Computed values

With r2SCAN meta-GGA, we obtain for MgAg3ZnGa (space group P21/m) a plasma frequency of 5.97 eV, a r.m.s. Fermi speed of 9.48 ×10⁵ m/s, a ρλ of 14.1 ×10⁻¹⁶ Ω m², an ω_p,min of 5.39 eV, a Drude plasma energy (maximum over directions) of 6.61 eV and a resistivity × MFP along the best axis of 12.5 ×10⁻¹⁶ Ω m².

With r2SCAN meta-GGA, we obtain for FeCo6Pt (space group C2/m) an on-site magnetic moment m_Fe of 2.94 Bohr magnetons and an on-site magnetic moment m_Pt of 0.41 Bohr magnetons.

With r2SCAN+rVV10 shifted to the HSE06 gap, we obtain for KSrVSe4 (space group P21/m) a calculated absorption onset relative to the band gap of 0.32 eV, an E_onset (direct absorption, α = 10/μm) of 2.24 eV, a direct-transition absorption coefficient α(589 nm) of 0.41 per μm and an ideal solar cell efficiency for a 0.5 μm thick absorber with direct absorption only of 17.1 %.

With r2SCAN meta-GGA, we obtain for Ca6Si2O (space group P21/c) a formation energy relative to the convex hull of 67 meV atom⁻¹, a crystal binding energy relative to isolated atoms of 3.77 eV/atom and a mass per unit volume of 2.32 g/cc.

With r2SCAN+U, we obtain for SrZnMn(PO4)2 (space group P-1) a d ln M/d ln V of 0.04 and a bulk modulus (K) of 81.3 GPa.

With r2SCAN meta-GGA, we obtain for SrMg4Cu2 (space group P42/mnm) a ⟨q_Bader⟩(Sr) of 1.32 e, a ⟨q_Bader⟩(Mg) of 1.12 e and a ⟨q_Bader⟩(Cu) of -2.90 e.

Calculations on BaCuO2 (space group Cmcm) with HSE06 hybrid DFT yield a size of the largest magnetic moment inside any copper atomic sphere of 0.65 Bohr magnetons.

With r2SCAN meta-GGA, we obtain for Sc3PdGa (space group Cmcm) a Sc 3d PDOS per atom integrated over occupied states of 1.8, a Sc 3d-band center vs. E_F (occupied states) of -1.68 eV, a Pd 4d PDOS per atom integrated over occupied states of 9.3, a Pd 4d-band center vs. E_F (occupied states) of -3.56 eV, a Ga 4s PDOS per atom integrated over occupied states of 1.3 and a Ga 4s-band center vs. E_F (occupied states) of -6.56 eV.

With r2SCAN meta-GGA, we obtain for Y8As4PS3 (space group R-3m) a P 3p-band center vs. E_F (occupied states) of -3.32 eV, a S 3p PDOS per atom integrated over occupied states of 4.7 and a S 3p-band center vs. E_F (occupied states) of -5.19 eV.

Calculations on C24H24Cl2CuN8O10 (space group P-1) with r2SCAN+rVV10 yield a Bader volume averaged over Cu sites of 9.7 Å³, a Bader volume averaged over C sites of 10.0 Å³, a Bader volume averaged over O sites of 16.7 Å³, a Bader volume averaged over N sites of 12.6 Å³, a Bader volume averaged over H sites of 5.6 Å³ and a Bader volume averaged over Cl sites of 5.6 Å³.

Calculations on C14H16CdI2N4O2 (space group C2/c) with r2SCAN+rVV10 yield a Bader volume averaged over N sites of 14.2 Å³, a Bader volume averaged over H sites of 6.0 Å³, a Bader volume averaged over Cd sites of 20.4 Å³, a Bader volume averaged over C sites of 9.4 Å³, a Bader volume averaged over O sites of 17.7 Å³ and a Bader volume averaged over I sites of 52.7 Å³.

Calculations on Ti6In2CO (space group Fm-3m) with r2SCAN meta-GGA yield a Ti 3d PDOS per atom integrated over occupied states of 2.9, a Ti 3d-band center vs. E_F (occupied states) of -1.94 eV, an In 5s PDOS per atom integrated over occupied states of 1.2, an In 5s-band center vs. E_F (occupied states) of -6.79 eV, an In 5p PDOS per atom integrated over occupied states of 2.7 and an In 5p-band center vs. E_F (occupied states) of -2.73 eV.

Calculations on PdAg2Au4 (space group Cmmm) with r2SCAN meta-GGA yield a Fermi-level density of states g(E_F) in the presence of SOC of 0.33 per eV per atom.

Calculations on Ag2ICl2 (space group Immm) with r2SCAN+rVV10 yield a DOS at E_F of 0.39 per eV per atom.

With r2SCAN meta-GGA, we obtain for Hf2Ir2Au (space group P4/mbm) a reflectance at 450 nm of 46 %, a reflectance at 550 nm of 51 %, a reflectance at 633 nm of 51 % and a reflectance at 650 nm of 51 %.

Calculations on ZrNiAl (space group P-62m) with r2SCAN meta-GGA yield an E_form of -0.7 eV/atom.